DFT results

LAK ΔSCF on r2SCAN geometries predicts that a Hf atom (bonded to 6 O at 1.98 to 2.40 Å; 3.4 Å into the monoclinic HfO2(010) from the electrode's outer plane) in a stack of monoclinic HfO2(010) sandwiched between TiN(001) electrodes with an excess of 3.7 O atoms/nm² (remark: atoms' shifts narrowly missed their lab check; one small model of the interface; the oxide's binding energies are probably too high) has a Hf 4f BE shift vs. HfF4(g) (solid from EF, gas from E_vac) of -8.53 eV.